[r²SCAN] KLaAg6Sc3SbO12 in P312: ρ_calc = 5.77 g/cm^3, cohesive energy per atom = 4.91 eV per atom
[r²SCAN+U] LiMn4O8 in Cm: bulk modulus K = 119 GPa
[r²SCAN+DMFT at 600 K, paramagnetic] TlRhO3 in Fd-3m, double counting: following, bands: r2scan, kelvin: 600: maximum persistent local magnetic moment along one axis in the paramagnetic state (DMFT) = 0.00 μ_B, max. local √⟨m_z²⟩ (DMFT) = 1.28 μ_B
[r²SCAN+U] Cu2GeSiO6 in Pmma: calculated minimum direct band gap = 2.69 eV
[the learned potential PET-MAD, at its own relaxed structure and not DFT's] Ga3Zr3N7 in P-4m2: volume V after geometry optimisation with a machine-learned force field = 11.76 A^3/atom, E_f (MLIP energies, MLIP-relaxed geometries) = -1.196 eV per atom, MLIP energy above competing phases (MLIP-relaxed structures) = 85 meV per atom
[r²SCAN] Fe2Ru3Ge in R-3m: elastic shear modulus = 37 GPa, E-modulus = 105 GPa
[r²SCAN+rVV10] GeSi2N4 in P-3m1: ρ_calc = 4.41 g/cm^3, decomposition energy (negative if stable) = 106 meV per atom, cohesive energy per atom = 5.56 eV per atom
[r²SCAN+U] MgTi2O4 in Imm2: formation energy = -3.0 eV per atom